Calculations on TiFe₃Ni₁₂ (P4/mmm) with r²SCAN yield a net magnetic moment μ of 1.02 Bohr magnetons per atom.

Calculations on CsRb4I5 (R-3m) with r²SCAN+rVV10 yield a calculated minimum vertical gap between the valence and conduction bands of 4.41 eV and a calculated energy gap including spin-orbit interaction of 4.11 eV.